Calculated properties

Ti₆C₂N (P4₂/mnm)
functional: r²SCAN
CIE L*: 72
a*: -1
CIE b*: -1
chroma in the CIE L*a*b* colour space: 1